Simulation summary

At the r²SCAN+D3(BJ) level, CBrN [Pmmn] (at 1.5 GPa) (remark: doubtful) shows an electron band mass of 0.82 m_e.

At the r²SCAN level, Pt2In [P63/mmc] (at p = 5 GPa) shows a density of states N(E) averaged over approximately EF ± 0.2 eV of 0.257 states/eV per atom.

According to PET-OMat-S (machine-learned potential), MoGa2 [P6222] (under biaxial strain of -0.75% in the (0001) plane) has a V/N of 18 Å³ per atom.

According to r²SCAN, HfGaB4 [Immm] has a V/N of 10 Å³ per atom.

According to HSE06+D3, SiIBr2 [C2/m] (lattice fixed to that of GeIBr2) has an electron band mass of 0.93 m_e.

At the r²SCAN+D3(BJ) level, Pd3SeS5 [R3] (under biaxial strain of -1% in the (0001) plane) shows a strain perpendicular to the (0001) plane of 2.076 %.

According to GGA-PBEsol, Fe5Pt3 [I-4m2] (at 3 GPa) has a calculated electronic band gap of 0.0 eV.

According to GGA-PBEsol, FeCoAl2 [P4/mmm] (ordered, space group P4/mmm, 33% unlike pairs) has a V/N of 11 Å³ per atom.